DFT results

DFT (r2SCAN) gives P substituted at Sc sites of the Al3Sc(111)/3C-SiC(111) coincidence interface, Si-terminated on the 3C-SiC side (one solute per 1.16 nm² of interface, lattice-matched at 4:13 surface cells with a 13.9° twist, mismatch strain of 4.1% and 4.1% taken up by SiC) (remark: this method missed its lab check; an idealized interface, with no sites tried inside the SiC; the conductor would break within itself first; includes a transfer of charge that parted faces wouldn't have) a Δ(2γ_int) per solute atom in the Rice-Wang model, solute on the SiC fracture surface (negative = embrittling) of -0.01 eV and a change in Griffith work of interfacial separation due to the solute, per unit area, solute on the SiC free surface after cleavage of 0.00 J/m².

DFT (PBEsol) gives interstitial N at the metastable form of the coincidence interface of NiAl(110) with N-terminated wurtzite AlN(000-1) (one solute per 0.93 nm² of interface, lattice-matched at 8:11 surface cells with a 12.4° twist, mismatch strain of 3.7% and -2.7% taken up by AlN) (remark: the same calculation in r2SCAN missed its lab check; an idealized interface, with no sites tried inside the AlN; the clean interface may be only metastable; may depend strongly on the coverage; the conductor would break within itself first; the fracture surfaces are metastable) a Δ(2γ_int) per solute atom in the Rice-Wang model, solute on the NiAl fracture surface (negative = embrittling) of -0.82 eV.

DFT (PBEsol) gives MnP-type NiSi with Ti substituted on Si sites at the (101) twin boundary (Γ = 1/1.01 atoms/nm²) (remark: not checked against measurements; the fracture surfaces are metastable) a ΔW_sep per solute atom (Rice-Wang), as-cleaved solute site, negative for embrittlement of 0.34 eV.

rev-vdW-DF2 gives S at the coincidence interface of Ru(0001) with two sheets of graphene (one solute atom per 0.82 nm², matched at 13:16 surface cells, rotated by 13.9°, graphene strained by -1% and -1%) (remark: the same calculation in r2SCAN missed its lab check; an idealized interface, with no sites tried inside the graphene) a Rice-Wang ΔW_sep per solute, solute retained on the cleaved Ru surface (< 0 embrittling) of -2.03 eV.

DFT (r2SCAN) gives substitutional B on Si sites at the MoSi2(110)/TiN(111) interface (tetragonal MoSi2, N-terminated TiN) (one solute per 0.71 nm² of interface, lattice-matched at 4:9 surface cells with a 0.1° twist, mismatch strain of 0.9% and 0.6% taken up by TiN) (remark: this method missed its lab check; an idealized interface, with no sites tried inside the TiN; the fracture surfaces are metastable) a Δ(2γ_int) per solute atom in the Rice-Wang model, solute on the MoSi2 fracture surface (negative = embrittling) of -0.01 eV and a change in Griffith work of interfacial separation due to the solute, per unit area, solute on the MoSi2 free surface after cleavage of 0.00 J/m².

RPBE predicts that O at the Σ13 (510) symmetric tilt grain boundary about [001] in bcc W (Γ = 1/0.77 atoms/nm²) (remark: only its sign in r2SCAN was checked against measurements; the fracture surfaces are metastable) has a ΔW_sep per solute atom (Rice-Wang), as-cleaved solute site, negative for embrittlement of -1.86 eV.

RPBE predicts that O at the Σ3 (111)[1-10] symmetric tilt grain boundary in bcc Ta (one solute atom per 0.76 nm²) (remark: only its sign in r2SCAN was checked against measurements) has a ΔW_sep per solute atom (Rice-Wang), solute at the most stable site of either fracture surface, negative for embrittlement of -0.84 eV.

DFT (r2SCAN) gives zirconium substituting for cobalt at the coincidence interface between Si-terminated CoSi2(111) and Ta-terminated WC-type TaN(0001) (one solute per 0.86 nm² of interface, lattice-matched at 7:12 surface cells with a 10.9° twist, mismatch strain of -2.2% and -2.2% taken up by TaN) (remark: this method missed its lab check; an idealized interface, with no sites tried inside the TaN; the conductor would break within itself first) a Δ(2γ_int) per solute atom in the Rice-Wang model, solute on the CoSi2 fracture surface (negative = embrittling) of -0.24 eV and a change in Griffith work of interfacial separation due to the solute, per unit area, solute on the CoSi2 free surface after cleavage of -0.04 J/m².

DFT (PBEsol) gives Al substituting for Si at the coincidence interface of Si-terminated CoSi2(111) with Ru(0001) (one solute atom per 0.86 nm², matched at 7:13 surface cells, rotated by 5.2°, Ru strained by 2% and 2%) (remark: the same calculation in r2SCAN missed its lab check; an idealized interface, with no sites tried inside the Ru; the conductor would break within itself first) a Rice-Wang ΔW_sep per solute, solute retained on the cleaved Ru surface (< 0 embrittling) of 1.55 eV.

DFT (PBEsol) predicts that substitutional Mn on a Si site at the C54 TiSi2(001)/Ru(0001) coincidence interface (interfacial solute concentration 1 atom per 0.79 nm², surface meshes matched 1:3, azimuthal rotation 29.9°, epitaxial strains in Ru of 2% and 1.4%, Miller indices for a < b < c) (remark: the same calculation in r2SCAN missed its lab check; an idealized interface, with no sites tried inside the Ru; the conductor would break within itself first) has a Δ(2γ_int) per solute atom in the Rice-Wang model, solute on the TiSi2 fracture surface (negative = embrittling) of -0.59 eV.

DFT (PBEsol) gives substitutional Co on Si sites at the WSi2(110)/TiN(111) interface (tetragonal WSi2, Ti-terminated TiN) (one solute per 0.71 nm² of interface, lattice-matched at 4:9 surface cells with a 0.2° twist, mismatch strain of 1.2% and 0.4% taken up by TiN) (remark: the same calculation in r2SCAN missed its lab check; an idealized interface, with no sites tried inside the TiN; the conductor would break within itself first) a Δ(2γ_int) per solute atom in the Rice-Wang model, solute on the TiN fracture surface (negative = embrittling) of 1.36 eV.

DFT (r2SCAN) gives As solute at the Σ19 (116)/[1-10] symmetrical tilt grain boundary of bcc Mo (Γ = 1/0.61 atoms/nm²) (remark: only its sign was checked against measurements) a ΔW_sep per solute atom (Rice-Wang), solute at the most stable site of either fracture surface, negative for embrittlement of -1.56 eV and a change in work of separation per unit area (solute at its most stable site on either fracture surface) of -0.41 J/m².